We ran DD-PBE0 on r²SCAN+rVV10 geometries on rock-salt MgO with 1 Be for Mg in 16 formula units ((111) film at 0% biaxial strain, space group R3m) (remark: not checked against measurements) and found that its calculated band gap is 7.9 eV. We ran DFT-PBEsol on LiRhIn2 (space group Fm-3m) (r2SCAN structure) and found that its mean Fermi velocity is 9.29 ×10⁵ m/s. When thin melt-quenched TiN liner on bcc W(110) (44 atoms/nm² layer, averaged over 2 samples, 114 Å² surface cell) is calculated with r²SCAN + Boltzmann transport (remark: this method missed its lab check; a learned potential made the layer; so thin a layer can crystallize, which makes the result depend on the cell), the diffuseness 1 - p of electron scattering (share of drift momentum lost, 0 if specular) is 0.646, the added resistivity times thickness per surface of a thick film (averaged over current directions) is 9.39 μΩ cm nm, the added resistivity times thickness per surface of a thick film (current along [001]) is 12.16 μΩ cm nm and the added resistivity times thickness per surface of a thick film (current along [1-10]) is 6.63 μΩ cm nm. We ran ωB97M-V/SMD//B3LYP-D4 with no outer waters on Zr(C2H5NO2)(OH)2(H2O)4²⁺ (aq) (distorted dodecahedral, singlet, ligand bound by 2 carboxyl O, protonated at amine N; ligand, in any protonation state: glycinate) and found that its intrinsic atomic orbital charge on Zr is 1.75 e, its intrinsic atomic orbital charge on the glycinate ligand is 0.39 e, its mean intrinsic atomic orbital charge per water ligand is 0.19 e, its mean intrinsic atomic orbital charge per hydroxide ligand is -0.45 e and its intrinsic atomic orbital charge on the most positive H is 0.440 e. When the first intermediate in the aqueous cleavage of the Ge-O bond of GeCl3-OGeH3 (a cluster model of GeO2) by HF with H3O⁺ (3 further explicit waters, etchant at 1 mol/L, its parts already together, associative path; at this point: adduct) is calculated with B3LYP-D4/C-PCM, the Ge-O distance (bond to the leaving group) is 1.798 Å, the Ge-F distance (new bond) is 1.897 Å and the angle between the new bond and the bond to the leaving group is 87 degrees. We ran a collision-limit estimate on ωB97M(2)//PBE0-D3(BJ) on the gas-phase reaction Sb(tBu)3 → Sb(tBu)2 + tBu (remark: not checked against measurements) and found that its log10 of an upper bound on the high-pressure rate constant in s⁻¹ (200 °C) is -1.4, its log10 of an upper bound on the high-pressure rate constant in s⁻¹ (300 °C) is 2.5 and its log10 of an upper bound on the high-pressure rate constant in s⁻¹ (400 °C) is 5.2. When the CH2F + Cl⁺ + 2e⁻ channel in the electron ionization of gas-phase CH2FCl is calculated with CCSD(T)//ωB97X-D3(BJ), the thermochemical threshold energy at 0 K is 16.47 eV. When gaseous MgF(OH)⁻ (doublet, anion of: fluoro(hydroxo)magnesium) is calculated with ωB97X-D3(BJ), the harmonic wavenumber (mode 1 of 6 in ascending order) is 166 cm-1, the harmonic wavenumber (mode 2 of 6 in ascending order) is 257 cm-1, the harmonic wavenumber (mode 3 of 6 in ascending order) is 486 cm-1, the harmonic wavenumber (mode 4 of 6 in ascending order) is 518 cm-1, the harmonic wavenumber (mode 5 of 6 in ascending order) is 673 cm-1 and the harmonic wavenumber (mode 6 of 6 in ascending order) is 3928 cm-1. We ran DFT-r2SCAN on an O atom (bonded to 2 In, 1 Ga and 1 Zn; 3.47 Å from the defect) at interstitial H (charge +1; as a hydroxyl; nearest metals Ga at 2.4 Å, Ga at 2.7 Å, Zn at 2.7 Å, Ga at 2.8 Å and Ga at 3.2 Å) in amorphous InGaZnO4 (a-InGaZnO4) (remark: such values missed their lab check; a learned potential made the glass; includes a lasting rearrangement of the glass; the sign means little, as η is near 1) and found that its quadrupole coupling C_Q of ¹⁷O is 4.09 MHz and its field-gradient asymmetry η is 0.93. When outward nitrogen transport at the (111)-oriented platinum surface (subsurface (up to 2.15 Å deep) → surface, most stable site of each, for the weakest-bound N at 4.2 atoms/nm² (2/cell), others still adsorbed) is calculated with r²SCAN+rVV10 + harmonic transition-state theory on rescaled rev-vdW-DF2 geometries and vibrations (remark: not checked against measurements), the log10 of the rate constant in s⁻¹ (200 °C) is 10.0, the log10 of the rate constant in s⁻¹ (300 °C) is 10.5 and the log10 of the rate constant in s⁻¹ (400 °C) is 10.9. When the reaction SiH4* + Cl* → SiH3* + HCl* on Ni-terminated δ-Ni2Si(100) (axes b < a < c) is calculated with rev-vdW-DF2 (remark: this method missed its lab check), the activation barrier from the separately adsorbed reactants is 1.02 eV. We ran CCSD(T)//PBE0-D3(BJ) on the gas-phase reaction Al(NMe2)3 + NH3 → Al(NH2)(NMe2)2 + HNMe2 (remark: not checked against measurements) and found that its reaction enthalpy at 298 K is -1.2 kJ/mol. When the reaction Ta(CH3)Br4* → TaBr4* + CH3* on Al-terminated Al3Ta(110) is calculated with harmonic transition-state theory on r²SCAN+rVV10//rev-vdW-DF2 (remark: the same calculation in rev-vdW-DF2 missed its lab check on barriers), the log10 of the forward rate constant in s⁻¹ (200 °C) is 6.7, the log10 of the forward rate constant in s⁻¹ (300 °C) is 7.7, the log10 of the forward rate constant in s⁻¹ (400 °C) is 8.4 and the log10 of the backward rate constant in s⁻¹ (300 °C, per site at unit coverages) is 0.3. We ran HSE06 on r²SCAN geometries on a Zn atom (bonded to 5 O; 2.67 Å from the defect) at interstitial H (charge -1; as H on metal; nearest metals Zn at 1.7 Å, Zn at 1.7 Å, Zn at 2.5 Å, Zn at 2.7 Å and Zn at 2.8 Å) in a-InZnO (In:Zn = 1:3) (remark: such values missed their lab check; a learned potential made the glass; usually not the lowest form at this charge) and found that its quadrupole coupling C_Q of ⁶⁷Zn is -12.7 MHz. When Zr2Ni2Sn (space group P4/mbm) is calculated with LAK (remark: not checked against measurements; the lattice has imaginary phonons at 295 K in one or more functionals), the product ρλ of resistivity and mean free path (constant mean free path, along a) is 39.9 ×10⁻¹⁶ Ω m², the product ρλ of resistivity and mean free path (constant mean free path, along c) is 7.96 ×10⁻¹⁶ Ω m² and the product ρλ of resistivity and mean free path (constant mean free path, averaged over directions) is 17.1 ×10⁻¹⁶ Ω m². We ran r²SCAN+rVV10 on the reaction IiPr → C9H15N2* + H* (by C-H scission; IiPr = 1,3-diisopropylimidazol-2-ylidene) on clean Mo(110) surface (lateral cell area: 1.12 nm²) and found that its C-H distance at the transition state (a bond that the reaction breaks) is 1.51 Å, its lower bound on the transition state's imaginary frequency is 1098 cm-1 and its zero-point correction to the transition-state energy (relative to the separated reactants) is -0.24 eV.